formula	space group	system	functional	remark	result
TiTe4	P4/mcc	(110) surface, 9.1 Å film	WC	-	work function Φ 4.50 eV
Ti3CuAg2S8	R-3m	-	PET-MAD-S 1.6 (machine-learned potential)	-	bulk elastic modulus 84 GPa
MgRuCo₂C (magnesium ruthenium cobalt carbide)	P4/mmm	-	DFT-PBEsol	-	mean atomic volume 11.3 Å³ per atom
Sn₃Te (tin telluride)	P4/mmm	I on the Te site, on 1 of 8 sublattice sites	DFT (r2SCAN)	-	DOS within ~0.4 eV of E_F 0.437 states/eV per atom
BaTlAs	P3m1	(11-20) surface, 6.9 Å film	DFT (LDA)	-	electron affinity 2.94 eV
Cd3S2Te	Fdd2	(010) surface, 12.8 Å film	DFT-PBEsol	-	computed bandgap 1.31 eV
HfTiPt₂Se₈ (hafnium titanium platinum selenide)	C2	-	HSE06+D3(BJ)	-	computed bandgap 0.80 eV
In₂Al₃P₅ (indium aluminum phosphide)	C2	(100) surface plane, 8.9 Å thin film	HSEsol	-	electron affinity 3.54 eV
MnYGeO₅	P1̄	neutral Y monovacancy, 32-site supercell	DFT-PBEsol	-	M_tot per cell 1 μ_B; largest local magnetic moment (spin contribution) 2.765 μ_B
Ca2TiO4	Fddd	neutral Ca interstitial, 28-atom cell, from the pure elements	hybrid DFT (HSE06)	-	defect formation energy 3.46 eV
NbBaP₂O₈	C2/m	neutral O monovacancy (site 1 of 3), 36-site supercell, all Δμ = 0 relative to the elemental phases	hybrid DFT (HSE06)	doubtful: it includes the strain energy of another functional's geometry	defect formation energy 4.53 eV
BaCaNi₄Ge₂ (barium calcium nickel germanide)	P6̄m2	(112̄0) surface plane, 10.2 Å thin film	HSE12s	doubtful: it includes the strain energy of another functional's geometry	surface energy γ 1.11 J m⁻²